With PBE0-D3(BJ)//ωB97X-D3(BJ), we obtain for the gas-phase dissociative electron attachment e⁻ + SnMe(NH2) → SnMe⁻ + NH2 (remark: not checked against measurements) a thermochemical onset at 0 K of 2.21 eV.

Calculations on the electron-attachment-induced fragmentation of vapor-phase TiI3 into TiI2⁻ and neutral I with r2SCAN-D4//ωB97X-D3(BJ) (remark: not checked against measurements; a ground state's spin is unsure) yield a thermochemical onset at 0 K of 1.34 eV.

With PBE0-D3(BJ)//ωB97X-D3(BJ), we obtain for the gas-phase dissociative electron attachment e⁻ + PhNMe2 → C8H10N⁻ (SMILES [CH2]N(C)c1ccccc1) + H (parent molecule: N,N-dimethylaniline) (remark: not checked against measurements) a thermochemical onset at 0 K of 3.55 eV.

With CCSD(T)//ωB97X-D3(BJ), we obtain for the gas-phase dissociative ionization e⁻ + n-C4H10 → CH3CHCH2CH3 + H⁺ + 2 e⁻ (parent molecule: butane) a thermochemical onset at 0 K of 17.77 eV.

With CCSD(T)//ωB97X-D3(BJ), we obtain for the gas-phase dissociative ionization e⁻ + SbH2(vinyl) → SbH(vinyl) + H⁺ + 2 e⁻ (remark: not checked against measurements) a thermochemical onset at 0 K of 16.32 eV.

With CCSD(T)//ωB97X-D3(BJ), we obtain for electron-impact dissociative attachment of AlF3(CO) gas forming AlF2(CO) and F⁻ (remark: not checked against measurements) a thermochemical onset at 0 K of 3.70 eV.

Calculations on the gas-phase ion-pair formation e⁻ + ScCl2 → ScCl⁺ + Cl⁻ + e⁻ with r2SCAN-D4//ωB97X-D3(BJ) (remark: not checked against measurements) yield a thermochemical onset at 0 K of 8.00 eV.

With PBE0-D3(BJ)//ωB97X-D3(BJ), we obtain for the reaction SiFCl2Br(g) + e⁻ → SiCl2Br⁺(g) + F(g) + 2e⁻ (remark: not checked against measurements) a thermochemical onset at 0 K of 14.11 eV.

Calculations on the gas-phase ion-pair formation e⁻ + MoCl5(OMe2) → MoCl4(OMe2)⁺ + Cl⁻ + e⁻ with PBE0-D3(BJ)//ωB97X-D3(BJ) (remark: not checked against measurements) yield a thermochemical onset at 0 K of 6.42 eV.

With r2SCAN-D4//ωB97X-D3(BJ), we obtain for the gas-phase dissociative ionization e⁻ + SiMe3(OPh) → SiMe3⁺ + OPh + 2 e⁻ (remark: not checked against measurements) a thermochemical onset at 0 K of 10.32 eV.

Calculations on the gas-phase dissociative ionization e⁻ + MgH2 → MgH⁺ + H + 2 e⁻ with CCSD(T)//ωB97X-D3(BJ) (remark: not checked against measurements) yield a thermochemical onset at 0 K of 9.91 eV.

With ωB97M-V//ωB97X-D3(BJ), we obtain for the gas-phase ion-pair formation e⁻ + Si(OMe)3(OAc) → Si(OMe)2(OAc)⁺ + OCH3⁻ + e⁻ (remark: not checked against measurements) a thermochemical onset at 0 K of 8.97 eV.

Calculations on electron-attachment-induced CO loss from gas-phase Mn(CO)4 giving Mn(CO)3⁻ with B2GP-PLYP-D3(BJ)//ωB97X-D3(BJ) (remark: not checked against measurements; the double hybrid and the other functionals disagree; a ground state's spin is unsure; spin-contaminated) yield a thermochemical onset at 0 K of 1.54 eV.

With PBE0-D3(BJ)//ωB97X-D3(BJ), we obtain for the reaction SiCl2(OH2)(g) + e⁻ → SiCl(OH2)⁺(g) + Cl(g) + 2e⁻ (remark: not checked against measurements) a thermochemical onset at 0 K of 10.76 eV.

With r2SCAN-D4//ωB97X-D3(BJ), we obtain for the gas-phase dissociative electron attachment e⁻ + Ta(NtBu)(NMe2) → Ta(NMe2)⁻ + NtBu (remark: not checked against measurements) a thermochemical onset at 0 K of 5.56 eV.

Calculations on the gas-phase dissociative ionization e⁻ + ZnEt2(py) → ZnEt(py)⁺ + C2H5 + 2 e⁻ (py: pyridine) with r2SCAN-D4//ωB97X-D3(BJ) (remark: not checked against measurements) yield a thermochemical onset at 0 K of 7.21 eV.